Computed values

Interstitial C (C_i) in alpha-As2Te3 (space group C2/m, no. 12) was studied in r2SCAN+rVV10 (remark: this charge state isn't settled), where its r_min(C–As), charge state q = -2 equals 1.94 Å.